Calculated properties

compound & system & theory & remark & log10 of the ratio of the uptake rate on Ru(0001) to that on SiOCH at 150 °C & log10 of the ratio of the uptake rate on Ru(0001) to that on SiOCH at 250 °C & log10 of the ratio of the uptake rate on Ru(0001) to that on SiOCH at 350 °C \\
\hline
bare Ru(0001) vs. methylated amorphous SiO$_{2}$ standing in for SiOCH, σ(Si-CH$_{3}$) = 2.8 nm⁻², σ(OH) = 1.4 nm⁻² & initial uptake of dicarbonyl(cyclopentadienyl)cobalt after the inhibitor aniline (100 Pa; a full layer wherever it stays), gas-phase precursor at a pressure of 10 Pa & transition-state theory on r²SCAN+rVV10 (no better than guessing on published processes) & this method missed its lab check on sticking probabilities; first steps on ideal surfaces, not a film's selectivity; one patch of a glass that a learned potential made; the slab may have a lower form; this approach missed its lab check on selectivity; uptake on Ru(0001) may be too high; uptake on SiOCH is rough & 19.4 & 15.9 & 13.9 \\